First-principles data

Crystal  Symmetry  System  Theory  Remark  Result
Si4C3Ge  Pmm2  at 3 GPa  DFT (r2SCAN)  -  density of states within about 0.2 eV of the Fermi level 0.094 states/eV per atom
cubic Sr₃GaO  Pm-3m  -  DFT (LDA)  -  volume 25.1 Å³ per atom
trigonal TiCuAl₄  P3m1  -  PET-OMAD-S (machine-learned potential)  -  shear modulus (Hill average) 36.95 GPa; Young's modulus (Hill average) 97.39 GPa; elastic constant C11 134.3 GPa; elastic constant C12 65.04 GPa; elastic constant C13 62.59 GPa; elastic constant C33 154.0 GPa
orthorhombic InGaS₃  Cmc2₁  [100] axis strained uniaxially by -2%  MACE-MPA-0+D3(BJ) (machine-learned potential)  -  lowest optical phonon at the zone centre (negative if imaginary) 45.18 cm⁻¹
tetragonal MgTaPt₂  P4/mmm  -  r2SCAN+D3(BJ)-ATM  -  density of states within about 0.2 eV of the Fermi level 0.361 states/eV per atom; mean Fermi velocity 6.714 10⁵ m/s
CaMnBr6  C2  -  LDA+U  -  largest spin moment on one atom 3.575 μB
hexagonal Na₂AgAuS₂  P-6m2  -  MACE-MPA-0 (machine-learned potential)  doubtful: the cell is unstable against strain in DFT  bulk modulus 38 GPa
orthorhombic MgCdZn₃Se₅  Imm2  -  AM05  -  calculated band gap 1.43 eV